compound & symmetry & theory & remark & formation energy [eV/atom] \\
\hline
PbSi2CGe2 & P3m1, No. 156 & hybrid DFT (HSE06) & - & 0.42 \\
ZrVS3Se & Cm, No. 8 & rVV10 & - & -1.19 \\
Zr3CN2 & Cm, No. 8 & PET-OMAD-S (machine-learned potential) & - & -1.11 \\
Y2Ag2Ga intermetallic & Cmmm, No. 65 & DFT-LDA & doubtful: it includes the strain energy of another functional's geometry & -0.40 \\
TiCu4Al & Cmmm & DFT (PBEsol) & - & -0.22 \\
mercury cadmium zinc selenide HgCdZn6Se8 & P-42m, No. 111 & PET-OMat-S (machine-learned potential) & - & -0.62 \\
Ti2InGa intermetallic & P4/mmm, No. 123 & DFT (PBEsol) & - & -0.38 \\
Au2In intermetallic & Fd-3m, No. 227 & r2SCAN+rVV10 & - & -0.04 \\
RbKSiF2Cl4 & Cm, No. 8 & vdW-DF3-opt1 & - & -2.25 \\
HfTiZn4 intermetallic & Pmmm, No. 47 & SOGGA & doubtful: it includes the strain energy of another functional's geometry & -0.21 \\
PdSnSb & F-43m & N12 & - & -0.38 \\
aluminum monoselenide & P6_3/mmc, No. 194 & r2SCAN+D3(BJ) & - & -0.41 \\
CdAl2Se4 & P-42m & hybrid DFT (HSE06) & doubtful: it includes the strain energy of another functional's geometry & -0.94 \\
Ca3Mg3In2 intermetallic & P-62m, No. 189 & PBEsol+D3 & doubtful: it includes the strain energy of another functional's geometry & -0.24 \\
lanthanum aluminum selenide LaAlSe2 & Pmn2_1, No. 31 & TM & - & -1.38 \\
RhAsTe & Pca2_1, No. 29 & DFT (PBEsol) & - & -0.53 \\